Simulation summary

bare Al(111), ordered monolayer of the phosphonic acid C12H27O3P (R-PO(OH)2 → RPO3H* + ½ H2, R = dodecyl), 4.84 molecules per nm², 1 per cell by BEEF-vdW on rev-vdW-DF2 geometries (remark: not checked against measurements) => bare-substrate work function 4.32 eV